r2SCAN+rVV10 predicts that HfZrTi2S8 (C2/m) (remark: doubtful: it includes the strain energy of another functional's geometry) has a ΔHf of -1.70 eV per atom. rev-vdW-DF2 predicts that HfSSe (P3m1) has an average volume per atom of 23.2 Å³ per atom.